When the etch step CH3Cl(g) → CH3 (on 1 Si) + Cl (on 1 Si) (CH3Cl breaking its C-Cl bond) on unpassivated Si(100) surface, p(2×2) reconstruction with buckled dimers (1.18 nm² slab cell) is calculated with HSE06-D3(BJ)//r2SCAN+rVV10 (remark: not checked against measurements), the activation barrier (from the adsorbed state) is 0.25 eV, the transition-state energy (relative to the separated reactants) is -0.45 eV and the reverse barrier is 2.77 eV.
When the ligand transfer O* + CCl4 → O-CCl3* + Cl*, which hands Cl to a top Ga atom (originally bonded to 3 O) on unmodified β-Ga₂O₃(010) surface (1.37 nm² slab cell) is calculated with HSE06-D3(BJ)//r2SCAN+rVV10 (remark: not checked against measurements; its electronic state is in doubt; the path was followed in a higher electronic state; the surface is metastable, as it has a lower form), the activation barrier (from the adsorbed state) is 0.62 eV, the transition-state energy (relative to the separated reactants) is -0.24 eV, the reverse barrier is 2.88 eV and the overall barrier (largest rise from any state to a later one) is 0.62 eV.
We ran RPBE//r2SCAN+rVV10 on the etch step CF4(g) → CF3 (on 1 O and 1 Ti) + F (on 1 Ti) (CF4 breaking its C-F bond) on clean (110) facet of rutile-structured TiO₂ (1.15 nm² slab cell) (remark: not checked against measurements; sensitive to the slab's thickness) and found that its activation barrier (from the adsorbed state) is 2.43 eV, its transition-state energy (relative to the separated reactants) is 2.72 eV, its reverse barrier is 3.39 eV and its overall barrier (largest rise from any state to a later one) is 2.72 eV.
We ran r2SCAN+rVV10 on the reaction MoO2Cl2 → MoO2Cl* + Cl* (dissociative adsorption) on uncovered Au(111) surface (in-plane supercell area 1.16 nm²) (remark: this method missed its lab check on barriers; a higher saddle may lie on the way; the saddle covers only a later part of the step) and found that its activation barrier (from the adsorbed state) is 0.23 eV, its transition-state energy (relative to the separated reactants) is -0.42 eV, its reverse barrier is 0.08 eV and its overall barrier (largest rise from any state to a later one) is 0.23 eV.
We ran ωB97M-V//r2SCAN+rVV10 on the reaction N2H4(g) → N2H3* + H* (dissociative adsorption; N2H3 goes to the Al atom and H to the N atom) at two bonded surface atoms (bare Al and bare N) on clean AlN (10-10) facet (in-plane supercell area 1.23 nm²) (remark: r2SCAN+rVV10 missed its lab check on barriers) and found that its activation barrier (from the adsorbed state) is 0.54 eV, its transition-state energy (relative to the separated reactants) is -2.07 eV and its reverse barrier is 1.64 eV.
We ran r2SCAN+rVV10 on the reaction N-H* + Ta(NtBu)(NEt2)3 → N-Ta(NtBu)(NEt2)2* + HNEt2 (first ligand exchange) on β-Si₃N₄(0001) with mixed NH₂ (6.0 per nm²) and NH (6.0 per nm²) termination (in-plane supercell area 1.50 nm²) (remark: this method missed its lab check on barriers) and found that its activation barrier (from the adsorbed state) is 1.37 eV, its transition-state energy (relative to the separated reactants) is 0.36 eV and its reverse barrier (from the adsorbed products) is 0.56 eV.
When the reaction [C2F3O2]* + HfCp(NMe2)3 → NMe2* + [C2F3O2]Hf(C5H5)(NMe2)2* (HfCp(NMe2)3 = (cyclopentadienyl)tris(dimethylamido)hafnium) at a full inhibitor layer of CF3COOH (bound by CF3COOH → C2O2F3* + ½ H2; 6.1 per nm²) on bare Cu(111) slab (in-plane cell area 1.48 nm²) is calculated with rev-vdW-DF2//r2SCAN+rVV10 (remark: not checked against measurements; a surface atom is drawn up, over an unknown barrier; an unconfirmed saddle; its electronic state is in doubt; the adsorbed precursor is ionized, so this holds only at about one per cell), the activation barrier (from the adsorbed state) is 2.17 eV.
We ran rev-vdW-DF2//r2SCAN+rVV10 on the etch step (*Ge)2(*GeCl)GeCl + HCl(g) → (*Ge)(*GeCl)GeCl2 + *GeH (HCl breaking the Ge-Ge back bond) on Ge(100)-(2×1), with one Cl on each dimer atom (1.28 nm² cell) (remark: r2SCAN+rVV10 missed its lab check on barriers) and found that its activation barrier (from the adsorbed state) is 1.46 eV, its transition-state energy (relative to the separated reactants) is 1.32 eV, its reverse barrier is 0.96 eV and its overall barrier (largest rise from any state to a later one) is 1.46 eV.
When the etch step (*O)3Sn(OH) + HF(g) + H2O(g) → (*O)3SnF + H2O(g) + H2O(g) (HF replacing OH, with H2O as the proton's relay; Sn in place of the reacting Si atom) on α-cristobalite SiO2(101) with 4.9 single silanols per nm² (1.63 nm² cell) is calculated with HSE06-D3(BJ)//r2SCAN+rVV10 with a ωB97M-V cluster correction (remark: r2SCAN+rVV10 missed its lab check on barriers; a barrierless path may exist; a higher saddle may lie on the way; a lower adsorbed state, with the proton already passed, may exist; the saddle covers only a later part of the step), the activation barrier (from the adsorbed state) is 0.23 eV and the overall barrier (largest rise from any state to a later one, desorption included) is 1.42 eV.
When the reaction MoCl5 → MoCl4* + Cl* on Ru(0001), with a full layer of H in fcc hollows (1.01 nm² cell) is calculated with optB88-vdW//r2SCAN+rVV10 (remark: r2SCAN+rVV10 missed its lab check on barriers; crowded by its periodic images; the adsorbed molecule is an ion), the activation barrier (from the adsorbed state) is 0.40 eV.
When the reaction Hf(NMe2)4 → Hf(NMe2)3* + NMe2* (Hf(NMe2)4 = tetrakis(dimethylamido)hafnium) at a full inhibitor layer of acetic acid (bound by AcOH + OH* → C2H3O2* + H2O; 4.1 per nm²) on OH-terminated a-MoO₃ (4.1 OH/nm²) as a model for molybdenum native oxide (in-plane cell area 1.46 nm²) is calculated with HSE06-D3(BJ)//r2SCAN+rVV10 (remark: not checked against measurements; a lower path may exist; from a constrained structure, not a true saddle; includes a rearrangement of the surface; one patch of a glass that a learned potential made; other bonds change too; the reference layer relaxed to a lower form), the activation barrier (from the adsorbed state) is 1.02 eV.
When the reaction Ge (second layer) + Si (top layer) → Ge (top layer) + Si (second layer) (direct exchange between the top two layers; the two bonded atoms swap places directly, with no adatom or vacancy to help) on H-covered Si(001)-2×1, strained by +1.5% in its plane (in-plane supercell area 2.44 nm²) is calculated with HSE06-D3(BJ)//r2SCAN+rVV10 (remark: not checked against measurements; a bare dimer is flat rather than buckled in some state; on this stretched face a flat dimer may be lower), the activation barrier is 3.78 eV and the reverse barrier is 3.67 eV.